Calculations on Li incorporated on the Ga sublattice paired with O incorporated on the N sublattice in alpha-gallium(III) nitride (charge +1, spin 1, about C1 symmetry, nucleus: Ga with 4 N at 1.93 to 1.95 Å, 1.95 Å from the atom with the most spin, the 3rd highest in isotropic coupling's size of 3 such) with DD-PBE0 on HSE06 geometries (remark: the isotropic part lacks core polarization) yield an isotropic ⁶⁹Ga hyperfine coupling a of -48.5 MHz and an axial ⁶⁹Ga hyperfine coupling b (A∥ = a + 2b) of 1.13 MHz. With DD-PBE0 on HSE06 geometries, we obtain for Mo on Ga's site in β-Ga2O3 [C2/m] (charge +1, spin 1, on the Ga site with 6 O at a mean 2.00 Å, about C1 symmetry, nucleus: Ga with 6 O at 1.92 to 2.12 Å, 3.12 Å from the atom with the most spin) (remark: the isotropic part lacks core polarization) an isotropic ⁶⁹Ga hyperfine coupling a of 63.7 MHz and an axial ⁶⁹Ga hyperfine coupling b (A∥ = a + 2b) of 1.39 MHz.